Relaxed structures from a DFT study of Hf on Si's site next to a vacancy of N in Si3N4 (P63/m)

They can include metastable forms and reference structures, such as a clean host or a free molecule. Learned potentials proposed many of the starting structures, and made any amorphous part.

A periodic cell (HfN95Si71, charge +1), relaxed in HSE06:
167
Lattice="0 -13.1593 0 11.3963 -6.5797 0 -3.7988 6.5797 11.6104" pbc="T T T"
N 8.623 -15.318 0.722
Si 5.372 -14.704 0.711
Si 10.033 -14.31 0.721
N 5.15 -12.994 0.691
N 1.372 -11.19 0.732
N 8.968 -11.201 0.713
Si -0.204 -10.478 0.736
Si 7.371 -10.534 0.66
N 0.022 -8.768 0.73
N 4.822 -8.751 0.716
Si 1.615 -8.095 0.731
Si 9.178 -8.093 0.738
Si 6.212 -7.73 0.725
N 1.412 -6.376 0.725
N 8.99 -6.373 0.74
N 5.169 -4.603 0.716
Si 3.576 -3.916 0.72
N 0.999 -2.157 0.733
N 3.782 -2.209 0.727
Si 2.416 -1.152 0.729
N 7.584 -8.801 0.853
N 6.481 -11.037 2.018
Si 5.116 -12.058 2.141
N 10.378 -17.546 2.183
Si 7.814 -15.797 2.176
N 6.217 -15.123 2.172
N 2.391 -13.362 2.181
N 10.004 -13.363 2.172
Si 2.188 -11.642 2.185
Si 9.821 -11.646 2.168
N 3.778 -10.972 2.189
Si 4.047 -9.276 2.166
N 2.48 -8.528 2.19
N 10.003 -8.529 2.198
N 6.198 -6.742 2.159
Si 1.378 -5.425 2.172
Si 8.974 -5.385 2.166
Si 6.01 -5.006 2.165
N 0.006 -4.376 2.159
N 2.781 -4.413 2.175
N 7.6 -4.353 2.174
Si 0.209 -2.669 2.183
N 8.621 -15.306 3.63
Si 5.383 -14.682 3.629
Si 10.035 -14.3 3.63
N 5.185 -12.961 3.63
N 1.355 -11.194 3.634
N 9.04 -11.177 3.629
Si -0.214 -10.473 3.636
Hf 7.277 -10.207 3.628
N 0.019 -8.764 3.629
N 5.002 -8.838 3.626
Si 1.609 -8.091 3.625
Si 9.207 -7.999 3.631
Si 6.283 -7.602 3.625
N 1.4 -6.371 3.623
N 8.999 -6.312 3.633
N 5.176 -4.592 3.624
Si 3.581 -3.905 3.621
N 1.009 -2.161 3.629
N 3.792 -2.195 3.629
Si 2.42 -1.15 3.631
Si 5.116 -12.058 5.117
Si 2.187 -11.642 5.082
N 3.777 -10.972 5.073
Si 4.047 -9.275 5.087
N 2.48 -8.528 5.059
N -1.394 -6.783 5.087
N 6.199 -6.743 5.092
Si 1.378 -5.425 5.074
Si 8.974 -5.385 5.102
Si -1.576 -5.066 5.09
Si 6.011 -5.007 5.082
N 0.006 -4.375 5.095
N 2.781 -4.413 5.067
N 7.6 -4.353 5.083
Si 0.209 -2.668 5.076
Si 7.814 -2.638 5.085
N 6.217 -1.964 5.087
N -1.392 -1.948 5.065
N 2.392 -0.203 5.082
N -1.019 2.193 5.09
N 6.481 -11.036 5.239
N 7.585 -8.801 6.403
N 8.621 -15.318 6.54
N 1.369 -11.192 6.536
N 8.969 -11.198 6.544
Si -0.206 -10.478 6.541
N 0.02 -8.768 6.524
N 4.824 -8.752 6.535
Si 1.614 -8.097 6.518
Si 9.179 -8.092 6.526
Si -1.364 -7.73 6.538
Si 6.213 -7.731 6.526
N 1.41 -6.378 6.518
N 8.991 -6.372 6.529
N 5.171 -4.603 6.531
Si 3.577 -3.918 6.519
N 0.999 -2.156 6.525
N 3.782 -2.209 6.534
Si 5.372 -1.545 6.546
Si 2.416 -1.152 6.533
N 5.15 -12.994 6.568
Si 7.372 -10.533 6.596
Si 5.166 -12.022 8.003
N 3.799 -10.969 7.983
N 6.575 -11.005 8.039
Si 4.012 -9.256 7.988
N 2.432 -8.552 7.974
N -1.399 -6.786 7.991
N 6.208 -6.792 7.972
Si 1.372 -5.435 7.971
Si -1.587 -5.066 7.996
Si 6.016 -5.062 7.975
N -0.001 -4.386 7.983
N 2.774 -4.416 7.961
N 7.602 -4.386 7.978
Si 0.202 -2.673 7.975
Si 7.81 -2.669 7.988
N -1.392 -1.976 7.971
N 6.217 -1.984 7.994
N 2.391 -0.208 7.985
Si -2.419 1.154 7.988
Si 2.208 1.516 7.984
N -1.02 2.174 7.983
N -0.003 -8.781 9.433
N 4.819 -8.751 9.433
N 7.598 -8.781 9.41
Si 1.587 -8.108 9.424
Si -1.379 -7.736 9.441
Si 6.221 -7.737 9.429
N 1.397 -6.387 9.416
N -2.421 -4.612 9.448
N 5.174 -4.622 9.42
Si 3.589 -3.922 9.399
N 1.01 -2.17 9.425
Si -2.21 -1.522 9.433
Si 5.383 -1.528 9.444
Si 2.416 -1.159 9.432
N -2.393 0.199 9.432
N 1.372 1.96 9.434
Si -0.212 2.666 9.436
N -2.79 4.413 9.443
Si 7.391 -10.497 9.466
N 3.793 -2.205 9.458
N 5.2 0.194 9.454
N 2.776 -4.427 10.829
Si 5.177 -12.006 10.893
N 3.802 -10.965 10.888
N 6.578 -10.986 10.909
Si 4.012 -9.249 10.885
N 2.423 -8.561 10.876
N -1.411 -6.786 10.89
N 6.206 -6.788 10.876
Si 1.367 -5.445 10.865
Si -1.588 -5.065 10.895
Si 6.011 -5.067 10.873
N 0.002 -4.388 10.89
N 7.597 -4.387 10.881
Si 0.211 -2.677 10.875
Si 7.801 -2.672 10.892
N -1.369 -1.97 10.882
N 6.204 -1.981 10.904
N 2.405 -0.212 10.888
Si -2.424 1.148 10.883
Si 2.213 1.519 10.881
N -1.023 2.165 10.881

A periodic cell (HfN95Si71, net moment 1 μB), relaxed in HSE06:
167
Lattice="0 -13.1593 0 11.3963 -6.5797 0 -3.7988 6.5797 11.6104" pbc="T T T"
N 8.617 -15.323 0.721
Si 5.38 -14.694 0.717
Si 10.023 -14.309 0.721
N 5.164 -12.983 0.699
N 1.363 -11.196 0.73
N 8.971 -11.198 0.712
Si -0.215 -10.485 0.737
Si 7.375 -10.523 0.669
N 0.004 -8.773 0.72
N 4.807 -8.745 0.723
Si 1.595 -8.1 0.724
Si 9.199 -8.093 0.745
Si 6.207 -7.729 0.742
N 1.411 -6.379 0.721
N 8.988 -6.373 0.734
N 5.172 -4.59 0.712
Si 3.579 -3.911 0.72
N 1.028 -2.179 0.719
N 3.792 -2.203 0.726
Si 2.422 -1.154 0.725
N 7.595 -8.79 0.856
N 6.479 -10.992 2.02
Si 5.138 -12.03 2.148
N 10.369 -17.556 2.183
Si 7.813 -15.812 2.176
N 6.223 -15.121 2.173
N 2.383 -13.369 2.179
N 10 -13.363 2.169
Si 2.184 -11.649 2.184
Si 9.813 -11.636 2.182
N 3.768 -10.978 2.181
Si 4.006 -9.274 2.169
N 2.434 -8.545 2.178
N 10.066 -8.504 2.173
N 6.154 -6.738 2.161
Si 1.38 -5.428 2.171
Si 8.97 -5.415 2.181
Si 6.003 -5.014 2.167
N 0.013 -4.383 2.152
N 2.786 -4.415 2.173
N 7.599 -4.366 2.174
Si 0.229 -2.674 2.176
N 8.616 -15.315 3.629
Si 5.39 -14.67 3.629
Si 10.022 -14.298 3.628
N 5.196 -12.949 3.629
N 1.348 -11.202 3.633
N 9.038 -11.177 3.628
Si -0.224 -10.48 3.635
Hf 7.277 -10.075 3.628
N 0 -8.77 3.628
N 4.859 -8.803 3.627
Si 1.59 -8.098 3.625
Si 9.186 -8.094 3.63
Si 6.221 -7.64 3.625
N 1.405 -6.376 3.624
N 9 -6.357 3.632
N 5.176 -4.579 3.624
Si 3.583 -3.899 3.621
N 1.037 -2.189 3.629
N 3.801 -2.188 3.629
Si 2.422 -1.155 3.631
Si 5.138 -12.03 5.11
Si 2.183 -11.649 5.082
N 3.767 -10.978 5.081
Si 4.006 -9.274 5.085
N 2.434 -8.545 5.072
N -1.397 -6.783 5.086
N 6.155 -6.738 5.09
Si 1.38 -5.428 5.076
Si 8.97 -5.415 5.083
Si -1.583 -5.056 5.073
Si 6.005 -5.014 5.08
N 0.013 -4.383 5.102
N 2.786 -4.415 5.069
N 7.599 -4.367 5.079
Si 0.229 -2.674 5.083
Si 7.813 -2.653 5.081
N 6.223 -1.962 5.085
N -1.329 -1.924 5.087
N 2.384 -0.21 5.084
N -1.027 2.183 5.088
N 6.479 -10.992 5.236
N 7.596 -8.79 6.398
N 8.616 -15.323 6.537
N 1.361 -11.199 6.537
N 8.972 -11.196 6.544
Si -0.217 -10.484 6.537
N 0.003 -8.773 6.533
N 4.808 -8.747 6.53
Si 1.593 -8.101 6.527
Si 9.199 -8.093 6.515
Si -1.374 -7.728 6.534
Si 6.208 -7.73 6.51
N 1.41 -6.38 6.525
N 8.99 -6.373 6.53
N 5.174 -4.59 6.534
Si 3.581 -3.912 6.52
N 1.028 -2.178 6.54
N 3.793 -2.203 6.535
Si 5.381 -1.534 6.542
Si 2.423 -1.154 6.537
N 5.163 -12.983 6.56
Si 7.375 -10.523 6.586
Si 5.171 -12.015 7.997
N 3.798 -10.967 7.983
N 6.578 -10.998 8.036
Si 4.008 -9.253 7.982
N 2.423 -8.556 7.979
N -1.403 -6.786 7.989
N 6.203 -6.793 7.967
Si 1.375 -5.432 7.974
Si -1.588 -5.063 7.991
Si 6.014 -5.064 7.973
N 0.001 -4.388 7.991
N 2.778 -4.415 7.963
N 7.6 -4.386 7.978
Si 0.209 -2.675 7.98
Si 7.809 -2.671 7.985
N -1.382 -1.973 7.974
N 6.221 -1.976 7.992
N 2.394 -0.207 7.989
Si -2.422 1.151 7.983
Si 2.207 1.516 7.983
N -1.023 2.171 7.985
N -0.003 -8.78 9.436
N 7.598 -8.78 9.407
N 4.816 -8.75 9.431
Si 1.587 -8.105 9.428
Si -1.38 -7.735 9.438
Si 6.219 -7.736 9.424
N 1.401 -6.384 9.421
N -2.421 -4.612 9.446
N 5.176 -4.621 9.42
Si 3.593 -3.919 9.402
N 1.012 -2.169 9.432
Si -2.209 -1.522 9.428
Si 5.387 -1.523 9.443
Si 2.418 -1.157 9.438
N -2.393 0.199 9.43
N 5.2 0.198 9.449
N 1.371 1.959 9.434
Si -0.213 2.666 9.435
N -2.786 4.41 9.437
Si 7.391 -10.496 9.464
N 3.797 -2.202 9.457
N 2.78 -4.419 10.83
Si 5.174 -12.008 10.893
N 3.799 -10.965 10.884
N 6.574 -10.987 10.904
Si 4.011 -9.25 10.883
N 2.425 -8.555 10.878
N -1.408 -6.785 10.887
N 6.2 -6.789 10.873
Si 1.373 -5.437 10.872
Si -1.588 -5.063 10.895
Si 6.01 -5.066 10.876
N 0.002 -4.387 10.891
N 7.598 -4.389 10.874
Si 0.209 -2.673 10.882
Si 7.807 -2.675 10.888
N -1.377 -1.974 10.88
N 6.214 -1.975 10.897
N 2.402 -0.213 10.894
Si -2.423 1.148 10.882
Si 2.211 1.518 10.883
N -1.021 2.164 10.881

A periodic cell (HfN95Si71, charge -1), relaxed in HSE06:
167
Lattice="0 -13.1593 0 11.3963 -6.5797 0 -3.7988 6.5797 11.6104" pbc="T T T"
N 8.615 -15.324 0.719
Si 5.388 -14.686 0.72
Si 10.018 -14.306 0.719
N 5.169 -12.977 0.702
N 1.358 -11.2 0.729
N 8.978 -11.194 0.711
Si -0.221 -10.488 0.738
Si 7.381 -10.515 0.677
N -0.006 -8.776 0.71
N 4.798 -8.741 0.731
Si 1.581 -8.103 0.716
N 1.414 -6.381 0.718
N 8.989 -6.372 0.732
N 5.177 -4.572 0.708
Si 3.583 -3.905 0.719
N 1.056 -2.197 0.708
N 3.801 -2.197 0.727
Si 2.429 -1.154 0.723
Si 9.218 -8.091 0.756
Si 6.206 -7.727 0.762
N 7.607 -8.781 0.857
N 6.478 -10.971 2.01
N 0.023 -4.387 2.146
N 10.364 -17.558 2.182
Si 7.814 -15.82 2.176
N 6.23 -15.114 2.175
N 2.377 -13.373 2.179
N 10.004 -13.362 2.165
Si 5.152 -12.011 2.15
Si 2.181 -11.653 2.185
Si 9.811 -11.628 2.195
N 3.76 -10.983 2.175
Si 3.978 -9.273 2.174
N 2.399 -8.559 2.167
N 10.124 -8.478 2.155
N 6.114 -6.724 2.162
Si 1.385 -5.43 2.171
Si 8.968 -5.435 2.195
Si 5.999 -5.014 2.169
N 2.794 -4.416 2.173
N 7.6 -4.372 2.174
Si 0.248 -2.677 2.171
N 8.616 -15.317 3.628
Si 5.398 -14.659 3.63
Si 10.017 -14.294 3.627
N 5.201 -12.939 3.63
N 1.342 -11.207 3.634
N 9.039 -11.186 3.627
Si -0.231 -10.484 3.635
Hf 7.254 -9.982 3.629
N -0.011 -8.772 3.628
N 4.75 -8.776 3.628
Si 9.171 -8.18 3.63
Si 1.58 -8.104 3.626
Si 6.187 -7.67 3.626
N 1.414 -6.379 3.625
N 9.004 -6.384 3.631
N 5.181 -4.558 3.624
Si 3.587 -3.892 3.622
N 1.065 -2.214 3.63
N 3.81 -2.181 3.629
Si 2.426 -1.157 3.632
Si 5.151 -12.011 5.109
Si 2.18 -11.653 5.083
N 3.758 -10.983 5.088
Si 3.977 -9.274 5.082
N 2.399 -8.559 5.085
N -1.393 -6.782 5.087
N 6.114 -6.725 5.09
Si 1.385 -5.43 5.078
Si 8.969 -5.435 5.068
Si -1.585 -5.047 5.061
Si 6 -5.014 5.079
N 0.024 -4.387 5.11
N 2.794 -4.416 5.071
N 7.6 -4.372 5.079
Si 0.248 -2.677 5.09
Si 7.814 -2.661 5.079
N 6.23 -1.955 5.085
N -1.272 -1.898 5.105
N 2.378 -0.214 5.087
N -1.032 2.181 5.089
N 6.477 -10.972 5.246
N 7.607 -8.781 6.396
N 8.615 -15.324 6.535
N 1.356 -11.203 6.54
N 8.978 -11.192 6.544
Si -0.223 -10.488 6.536
N -0.008 -8.776 6.545
N 4.798 -8.743 6.525
Si 1.58 -8.103 6.535
Si 9.218 -8.092 6.503
Si -1.379 -7.726 6.532
Si 6.206 -7.728 6.491
N 1.414 -6.381 6.53
N 8.99 -6.373 6.531
N 5.18 -4.572 6.538
Si 3.586 -3.905 6.521
N 3.802 -2.197 6.535
Si 5.389 -1.526 6.541
Si 2.43 -1.154 6.543
N 5.168 -12.976 6.558
Si 7.38 -10.515 6.579
N 1.056 -2.196 6.553
Si 5.177 -12.009 7.994
N 3.799 -10.964 7.984
N 6.584 -10.993 8.037
Si 4.009 -9.249 7.978
N 2.419 -8.557 7.983
N -1.403 -6.783 7.989
N 6.2 -6.793 7.961
Si 1.38 -5.43 7.977
Si -1.586 -5.059 7.988
Si 6.015 -5.064 7.97
N 0.005 -4.387 7.998
N 2.784 -4.414 7.965
N 7.601 -4.385 7.979
Si 0.217 -2.674 7.984
Si 7.811 -2.671 7.984
N -1.372 -1.969 7.975
N 6.227 -1.968 7.993
N 2.397 -0.206 7.995
Si -2.423 1.15 7.978
Si 2.209 1.517 7.983
N -1.024 2.171 7.988
N -0.001 -8.778 9.44
N 7.599 -8.777 9.405
N 4.816 -8.748 9.428
Si 1.588 -8.102 9.433
Si -1.378 -7.733 9.437
Si 6.22 -7.734 9.417
N 1.405 -6.38 9.425
N -2.418 -4.61 9.447
N 5.181 -4.619 9.42
Si 3.599 -3.916 9.403
N 1.016 -2.167 9.439
Si -2.206 -1.522 9.423
Si 5.393 -1.518 9.445
Si 2.422 -1.155 9.447
N -2.391 0.2 9.429
N 5.202 0.202 9.447
N 1.372 1.96 9.435
Si -0.211 2.667 9.435
N -2.78 4.409 9.434
Si 7.393 -10.493 9.463
N 3.803 -2.198 9.456
N 2.787 -4.413 10.83
Si 5.173 -12.008 10.896
N 3.799 -10.964 10.881
N 6.574 -10.986 10.902
Si 4.012 -9.25 10.881
N 2.429 -8.549 10.879
N -1.405 -6.782 10.886
N 6.199 -6.788 10.87
Si 1.38 -5.429 10.877
Si -1.586 -5.06 10.895
Si 6.013 -5.063 10.878
N 0.004 -4.384 10.892
N 7.602 -4.389 10.869
Si 0.21 -2.669 10.889
Si 7.814 -2.676 10.887
N -1.38 -1.977 10.877
N 6.226 -1.968 10.894
N 2.4 -0.213 10.902
Si -2.42 1.149 10.88
Si 2.212 1.517 10.887
N -1.017 2.164 10.881

A periodic cell (HfN95Si71, charge +1), relaxed in DD-r2SCAN (24.8% exact exchange):
167
Lattice="0 -13.1054 0 11.3496 -6.5527 0 -3.7832 6.5527 11.5686" pbc="T T T"
N 8.584 -15.256 0.72
Si 5.348 -14.64 0.709
Si 9.989 -14.252 0.719
N 5.126 -12.937 0.689
N 8.933 -11.154 0.71
N 1.367 -11.144 0.73
Si 7.342 -10.49 0.657
Si -0.202 -10.434 0.734
N 0.02 -8.731 0.728
N 4.8 -8.716 0.714
Si 1.606 -8.058 0.729
Si 9.137 -8.057 0.735
Si 6.183 -7.699 0.722
N 1.405 -6.347 0.723
N 8.952 -6.343 0.738
N 5.149 -4.584 0.713
Si 3.563 -3.9 0.718
N 3.765 -2.199 0.724
N 0.991 -2.148 0.731
Si 2.402 -1.149 0.727
N 7.551 -8.764 0.846
N 6.455 -10.99 2.01
Si 5.096 -12.006 2.134
N 10.336 -17.471 2.175
Si 7.777 -15.73 2.169
N 6.188 -15.059 2.165
N 2.379 -13.309 2.173
N 9.962 -13.31 2.164
Si 2.179 -11.596 2.178
Si 9.78 -11.6 2.16
N 3.761 -10.926 2.181
Si 4.026 -9.237 2.158
N 2.466 -8.49 2.183
N 9.957 -8.493 2.19
N 6.17 -6.716 2.151
Si 1.373 -5.399 2.165
Si 8.937 -5.359 2.158
Si 5.985 -4.987 2.157
N 0.004 -4.357 2.152
N 2.771 -4.392 2.167
N 7.567 -4.334 2.166
Si 0.204 -2.657 2.175
N 8.582 -15.243 3.618
Si 5.358 -14.618 3.616
Si 9.991 -14.243 3.617
N 5.162 -12.904 3.617
N 1.351 -11.149 3.621
N 9.006 -11.133 3.616
Si -0.212 -10.429 3.624
Hf 7.25 -10.165 3.616
N 4.979 -8.803 3.614
N 0.017 -8.727 3.616
Si 1.601 -8.054 3.613
Si 9.172 -7.959 3.619
Si 6.249 -7.57 3.613
N 1.393 -6.341 3.61
N 8.962 -6.281 3.621
N 5.156 -4.574 3.611
Si 3.568 -3.888 3.609
N 1.001 -2.153 3.617
N 3.775 -2.184 3.616
Si 2.406 -1.146 3.618
N 2.467 -8.491 5.041
N 2.77 -4.393 5.049
N -1.391 -1.939 5.047
Si 5.096 -12.005 5.1
Si 2.178 -11.596 5.064
N 3.76 -10.926 5.056
Si 4.026 -9.237 5.07
N -1.389 -6.757 5.069
N 6.171 -6.717 5.074
Si 1.373 -5.4 5.056
Si 8.938 -5.359 5.084
Si -1.57 -5.047 5.072
Si 5.986 -4.988 5.065
N 0.005 -4.357 5.077
N 7.567 -4.334 5.065
Si 0.204 -2.657 5.058
Si 7.778 -2.625 5.067
N 6.188 -1.954 5.069
N 2.379 -0.204 5.064
N -1.014 2.187 5.072
N 6.455 -10.99 5.222
N 7.553 -8.764 6.386
N 8.582 -15.256 6.517
N 5.127 -12.937 6.545
N 8.934 -11.152 6.522
N 1.364 -11.147 6.513
Si -0.204 -10.434 6.518
N 0.019 -8.731 6.501
N 4.801 -8.717 6.512
Si 1.605 -8.06 6.495
Si 9.138 -8.055 6.503
Si -1.361 -7.699 6.515
Si 6.184 -7.7 6.504
N 1.403 -6.348 6.495
N 8.953 -6.342 6.505
N 5.15 -4.584 6.508
Si 3.564 -3.901 6.496
N 3.765 -2.199 6.511
N 0.992 -2.148 6.502
Si 5.348 -1.534 6.523
Si 2.402 -1.149 6.51
Si 7.343 -10.49 6.574
N 2.419 -8.515 7.946
N 6.181 -6.765 7.945
Si 1.367 -5.409 7.943
Si 5.991 -5.042 7.947
N 2.764 -4.396 7.933
N 7.57 -4.367 7.949
Si 0.198 -2.661 7.947
N -1.389 -1.966 7.943
Si 5.145 -11.97 7.975
N 6.549 -10.958 8.011
N 3.782 -10.923 7.955
Si 3.991 -9.217 7.959
N -1.394 -6.76 7.963
Si -1.581 -5.047 7.968
N -0.002 -4.368 7.955
Si 7.774 -2.657 7.96
N 6.188 -1.973 7.966
N 2.379 -0.209 7.957
Si -2.409 1.152 7.959
Si 2.198 1.508 7.955
N -1.015 2.167 7.955
Si 7.362 -10.454 9.433
N -0.004 -8.744 9.4
N 4.796 -8.716 9.4
N 7.566 -8.744 9.378
Si 1.579 -8.071 9.39
Si -1.377 -7.705 9.407
Si 6.193 -7.707 9.396
N 1.39 -6.358 9.382
N -2.41 -4.593 9.414
N 5.154 -4.603 9.386
Si 3.576 -3.906 9.366
N 1.003 -2.162 9.391
N 3.776 -2.195 9.423
Si -2.203 -1.512 9.4
Si 5.358 -1.518 9.41
Si 2.403 -1.155 9.398
N -2.384 0.202 9.398
N 5.177 0.196 9.421
N 1.367 1.953 9.401
Si -0.21 2.656 9.402
N -2.782 4.394 9.41
N 3.785 -10.919 10.85
Si 3.992 -9.209 10.847
N 2.409 -8.523 10.838
N 6.179 -6.761 10.838
Si 1.362 -5.419 10.826
Si 5.986 -5.048 10.834
N 2.765 -4.407 10.79
N 7.564 -4.368 10.842
Si 0.207 -2.665 10.836
N -1.366 -1.96 10.844
N 2.393 -0.212 10.849
Si -2.413 1.147 10.844
Si 2.203 1.512 10.842
N -1.019 2.159 10.843
Si 5.156 -11.954 10.854
N 6.551 -10.938 10.87
N -1.406 -6.76 10.851
Si -1.582 -5.046 10.856
N 0.001 -4.37 10.851
Si 7.765 -2.66 10.853
N 6.175 -1.97 10.865

A periodic cell (HfN95Si71, net moment 1 μB), relaxed in DD-r2SCAN (24.8% exact exchange):
167
Lattice="0 -13.1054 0 11.3496 -6.5527 0 -3.7832 6.5527 11.5686" pbc="T T T"
N 8.58 -15.26 0.718
Si 5.357 -14.628 0.714
Si 9.981 -14.25 0.718
N 5.143 -12.925 0.697
N 8.937 -11.151 0.709
N 1.36 -11.149 0.728
Si 7.348 -10.479 0.667
Si -0.21 -10.44 0.734
N 0.005 -8.735 0.718
N 4.786 -8.709 0.721
Si 1.588 -8.062 0.721
Si 9.16 -8.055 0.742
Si 6.18 -7.698 0.738
N 1.406 -6.349 0.719
N 8.952 -6.342 0.732
N 5.153 -4.571 0.71
Si 3.567 -3.893 0.717
N 1.021 -2.169 0.717
N 3.776 -2.192 0.724
Si 2.41 -1.15 0.723
N 7.564 -8.751 0.848
N 6.455 -10.944 2.011
Si 5.12 -11.976 2.14
N 0.014 -4.363 2.145
N 10.329 -17.48 2.175
Si 7.778 -15.744 2.168
N 6.196 -15.056 2.166
N 2.373 -13.315 2.172
N 9.961 -13.309 2.161
Si 2.177 -11.602 2.177
Si 9.774 -11.59 2.175
N 3.753 -10.931 2.173
Si 3.987 -9.234 2.161
N 2.422 -8.506 2.171
N 10.022 -8.467 2.165
N 6.129 -6.711 2.153
Si 1.377 -5.401 2.164
Si 8.935 -5.387 2.173
Si 5.98 -4.994 2.159
N 2.777 -4.393 2.166
N 7.568 -4.346 2.167
Si 0.225 -2.661 2.168
N 8.579 -15.251 3.616
Si 5.367 -14.605 3.616
Si 9.98 -14.24 3.615
N 5.174 -12.891 3.616
N 1.345 -11.155 3.62
N 9.006 -11.133 3.615
Si -0.22 -10.436 3.622
Hf 7.252 -10.029 3.616
N 4.836 -8.766 3.614
N 0.001 -8.732 3.615
Si 1.583 -8.06 3.613
Si 9.152 -8.052 3.617
Si 6.189 -7.606 3.613
N 1.4 -6.345 3.611
N 8.965 -6.324 3.619
N 5.158 -4.559 3.611
Si 3.572 -3.882 3.609
N 1.031 -2.18 3.617
N 3.786 -2.177 3.616
Si 2.41 -1.15 3.618
Si 5.119 -11.976 5.092
Si 2.176 -11.602 5.064
N 3.752 -10.931 5.063
Si 3.987 -9.234 5.067
N 2.422 -8.507 5.054
N -1.39 -6.756 5.068
N 6.13 -6.712 5.073
Si 1.376 -5.402 5.058
Si 8.936 -5.387 5.066
Si -1.575 -5.036 5.056
Si 5.981 -4.994 5.063
N 0.014 -4.363 5.084
N 2.777 -4.393 5.051
N 7.568 -4.346 5.062
Si 0.225 -2.661 5.065
Si 7.778 -2.639 5.063
N 6.196 -1.95 5.067
N -1.327 -1.913 5.07
N 2.374 -0.209 5.066
N -1.021 2.179 5.07
N 6.455 -10.945 5.219
N 7.565 -8.752 6.38
N 8.579 -15.26 6.513
N 5.142 -12.925 6.537
N 1.358 -11.152 6.514
N 8.938 -11.148 6.521
Si -0.213 -10.44 6.514
N 0.003 -8.735 6.51
N 4.787 -8.71 6.507
Si 1.586 -8.063 6.504
Si 9.16 -8.055 6.493
Si -1.37 -7.697 6.511
Si 6.181 -7.698 6.488
N 1.405 -6.349 6.502
N 8.953 -6.342 6.507
N 5.155 -4.571 6.511
Si 3.569 -3.894 6.497
N 1.022 -2.168 6.516
N 3.777 -2.192 6.511
Si 5.358 -1.522 6.519
Si 2.411 -1.15 6.514
Si 7.348 -10.479 6.563
N 6.178 -6.765 7.939
Si 1.372 -5.406 7.946
Si 5.991 -5.043 7.945
N 2.769 -4.393 7.935
N 7.569 -4.366 7.95
N -1.378 -1.962 7.946
Si 5.152 -11.962 7.968
N 3.783 -10.92 7.955
N 6.554 -10.949 8.008
Si 3.989 -9.212 7.954
N 2.412 -8.517 7.95
N -1.396 -6.758 7.961
Si -1.58 -5.043 7.963
N 0.001 -4.368 7.962
Si 0.206 -2.661 7.952
Si 7.775 -2.657 7.957
N 6.194 -1.964 7.964
N 2.384 -0.207 7.961
Si -2.41 1.151 7.954
Si 2.2 1.509 7.954
N -1.016 2.166 7.957
Si 7.364 -10.451 9.43
N -0.003 -8.742 9.402
N 4.794 -8.713 9.397
N 7.567 -8.741 9.375
Si 1.579 -8.067 9.395
Si -1.375 -7.703 9.404
Si 6.193 -7.705 9.391
N 1.395 -6.353 9.387
N -2.408 -4.592 9.413
N 5.158 -4.601 9.386
Si 3.581 -3.901 9.368
N 1.006 -2.159 9.399
N 3.782 -2.19 9.421
Si -2.201 -1.511 9.395
Si 5.365 -1.512 9.409
Si 2.407 -1.152 9.404
N -2.383 0.203 9.397
N 5.179 0.202 9.415
N 1.368 1.953 9.4
Si -0.209 2.657 9.401
N -2.776 4.392 9.404
N 3.784 -10.918 10.845
Si 3.992 -9.209 10.844
N 2.413 -8.517 10.839
N -1.402 -6.758 10.848
N 6.175 -6.761 10.835
Si 1.369 -5.41 10.833
Si 5.987 -5.045 10.837
N 2.771 -4.397 10.791
N 7.567 -4.369 10.836
Si 0.206 -2.66 10.843
Si 7.773 -2.662 10.849
N -1.373 -1.963 10.841
Si -2.411 1.148 10.843
Si 2.203 1.511 10.844
N -1.015 2.159 10.843
Si 5.154 -11.954 10.854
N 6.55 -10.938 10.865
Si -1.58 -5.043 10.856
N 0.002 -4.366 10.852
N 6.187 -1.963 10.858
N 2.392 -0.212 10.854
